PBE0-D3(BJ) on r²SCAN+rVV10 geometries gives one H2O molecule in porous organosilicate glass (SiCOH) with a CH3:Si ratio of 2:3 (Si₂₇C₁₈O₄₅H₅₄ model) (at one cell's bottleneck, centred 2.9 Å from the nearest atom of the undisturbed glass, closest contact H to O 2.08 Å) (remark: the same calculation in r2SCAN+rVV10 missed its lab check on average over such films; the glass is a bond-switching model; a lower path may be missing) a permeation activation energy EP (maximum along the most favorable pathway through the glass, measured from the free gas) of -0.24 eV and a migration barrier from the lowest-energy site to the highest saddle point on the most favorable path through the glass of 0.20 eV.
rev-vdW-DF2 predicts that the reaction CH3CC* → CH2CC* + H* on N-terminated ε-TaN(10-11) (remark: not checked against measurements) has a reaction energy with each species adsorbed separately of -0.78 eV.
scalar-relativistic MP2 predicts that a single gas-phase pair of neutral Ti and Pb atoms (lowest electronic state found, relative to the separate atoms) (remark: not checked against measurements; lacks spin-orbit coupling, which matters here) has a potential energy of interaction with the atoms 1 Å apart of 190.5 eV, a potential energy of interaction with the atoms 1.1 Å apart of 126.9 eV, a potential energy of interaction with the atoms 1.2 Å apart of 85.36 eV, a potential energy of interaction with the atoms 1.3 Å apart of 57.57 eV, a potential energy of interaction with the atoms 1.4 Å apart of 38.97 eV and a potential energy of interaction with the atoms 1.5 Å apart of 26.27 eV.
r²SCAN gives wurtzite-structure ZnO with 25% of its cation sites occupied by Mg (stress-free, one quasi-random Zn36Mg12O48 cell, lowest unconstrained path found for polarization reversal in 48 formula units) (remark: not checked against measurements) a polarization reversal barrier of 57.7 meV per formula unit.
ωB97M-V/SMD//B3LYP-D4 predicts that NH₃-induced Si–H bond breaking in the silicon model cluster SiH(SiH₃)₂–H in water (3 further explicit waters, etchant at 1 mol/L, direct path with no adduct) (remark: this method missed its lab check) has a G_rel of the reactant complex (RC) at 25 °C, with the infinitely separated reactants set to zero of 28.9 kJ/mol, a ΔG of the intermediate vs. separated reactants (bond broken, new group bound to the center, 25 °C) of 155.5 kJ/mol and a ΔG of the product complex vs. separated reactants (25 °C) of 19.1 kJ/mol.
HSE06 ΔSCF predicts that an O atom (bonded to 2 Si at 1.60 Å with an angle of 139°; 4.9 Å into the amorphous SiO2 from the interface) in a stack of SiO₂-covered 4H-SiC(112̄0) (remark: atoms' shifts narrowly missed their lab check; one small model of the interface) has an O 1s CLS vs. mean BE inside a-SiO₂ of 0.18 eV.
a mean-field microkinetic model on optB88-vdW//rev-vdW-DF2 (worse than guessing on published processes) predicts that thermal atomic layer deposition of Ru on Ru(0001) using RuCp2 and N₂H₄ (doses: 10 Pa for 2 s then 100 Pa for 10 s, with 5 s purges) (remark: this model missed its lab check; the model has no sink for the precursor's carbon, so any that stays limits growth; no growth of Ru, with solid C favoured; that may be false, as this functional puts deposition too far uphill; not yet steady) has a net number of Ru atoms deposited per unit area per cycle at 100 °C of 0.00 atoms/nm².
r²SCAN+rVV10 predicts that TiCl₄ on W(110) bearing a (2×1) half layer of O at threefold sites (coverage 0.88 per nm², intact) (remark: partly dissociated, with a bond stretched by over 18%; at best metastable, as a reacted form is lower in r2SCAN+rVV10) has an E_def(surface) of 0.60 eV, an E_def(adsorbate) of 1.97 eV, an interaction energy of the deformed adsorbate and surface of -4.21 eV, a dispersion component of the adsorption energy from the nonlocal correlation functional of -0.71 eV, a zero-point energy change upon adsorption (ΔZPE) of 0.01 eV and a harmonic wavenumber of the highest-frequency adsorbate mode of 459 cm^-1.
scalar-relativistic r²SCAN predicts that a single gas-phase pair of neutral Li and N atoms (lowest electronic state found, spin-unrestricted) has a ⟨S²⟩ value at R = 0.05 Å of 0.00, a ⟨S²⟩ value at R = 0.07 Å of 0.00, a ⟨S²⟩ value at R = 0.1 Å of 0.00, a ⟨S²⟩ value at R = 0.125 Å of 0.00, a ⟨S²⟩ value at R = 0.15 Å of 0.00 and a ⟨S²⟩ value at R = 0.2 Å of 0.00.
DD-PBE0 on HSE06 geometries gives a vacancy–F defect pair (V_O–F_O) in baddeleyite (ZrO₂) (charge 0, spin 1/2, on the O site with 4 Zr at a mean 2.21 Å and the O site with 3 Zr at a mean 2.09 Å, about C1 symmetry, nucleus: Zr with 5 O at 2.11 to 2.23 Å and 1 F at 2.23 Å, with the most spin) (remark: hardly checked against measurements for such a metal; the orbital term is left out, and may be large; the isotropic part lacks core polarization) a ⁹¹Zr anisotropic hyperfine coupling constant b (A∥ = a + 2b) of -11.2 MHz.
r²SCAN with spin–orbit coupling + Boltzmann transport predicts that 4H-Ag has a ρph along the a axis at 295 K of 1.96 uOhm cm, a c-axis phonon-limited resistivity at 295 K of 1.89 uOhm cm and a directionally averaged electron-phonon resistivity at 295 K of 1.94 uOhm cm.
HSE predicts that interstitial Cr in diamond cubic Si (Fd-3m) (charge +1, spin 5/2, about Td symmetry, nucleus: Si with 4 Si at 2.35 to 2.36 Å, 5.95 Å from the atom with the most spin, mean of 12 alike) has a net spin within the atom's Voronoi cell of 0.005 electrons, a spin-up minus spin-down s occupation in the atom's PAW sphere of 0.001 electrons and a p-projected spin magnetization within the atom's PAW sphere of 0.002 electrons.
HSE06 on r²SCAN geometries gives hexagonal SiC (4H, P6₃mc) with 1.0×10²¹ P atoms/cm³ occupying 2.08% of the C positions (periodic array of neutral dopants, site beside 4 Si (hexagonal), at the undoped r2SCAN lattice, site symmetry 3m, no spin-orbit coupling) (remark: not checked against measurements; another form is close in energy, and other methods may prefer it) a VBM shift upon doping, with host-core alignment of -0.008 eV, a Bloch character retained by the valence band edge of 99 %, a phosphorus character of the valence band edge of 2.7 %, a doping-induced conduction band edge shift (aligned at the host cores) of -0.119 eV, an unfolded spectral weight of the conduction band minimum of 99 % and a CBM weight on P of 2.3 %.
rev-vdW-DF2 predicts that the reaction Rh(hfac)(CO)2* → Rh(hfac)(CO)* + CO* on Rh(111) (hfac: hexafluoroacetylacetonate) (remark: this method missed its lab check) has an activation barrier relative to the adsorbed reactant of 0.40 eV and an apparent activation energy relative to the gas-phase reactant of -2.98 eV.
DD-r²SCAN gives Br on O's site in alpha-quartz SiO2 (P3221) (net spin 0 μB at charge +1 and 1 μB at charge 0) (remark: such values missed their lab check) a reorganisation energy λ for q = +1, starting at the q = 0 equilibrium geometry of 3.36 eV.
GGA-PBEsol gives orthorhombic Ba-Cd-Bi compound Ba₂Cd₃Bi₄ (Cmce, orthorhombic) (r2SCAN structure, axes a < c < b) (remark: without dispersion, so weakly bound layers or chains may lie too far apart) a ρλ along the a axis at constant λ of 19.8 ×10⁻¹⁶ Ω m², a product of bulk resistivity and electron mean free path for current along b, with constant mean free path of 100 ×10⁻¹⁶ Ω m², a ρ₀λ product along c (constant mean free path approximation) of 51.4 ×10⁻¹⁶ Ω m² and a ρ×λ figure of merit (constant mean free path, from the isotropic average of the conductivity tensor) of 37.5 ×10⁻¹⁶ Ω m².